* La₃Au₂ (space group I4/mmm): r2SCAN meta-GGA electric field gradient (EFG) Vzz at gold nuclei -5.09 ×10²¹ V/m², Au quadrupolar asymmetry parameter ηQ 0.00, magnitude of e²qQ/h at the Au site 67.3 MHz, Au NQR frequency ν_NQR (highest line) 33.7 MHz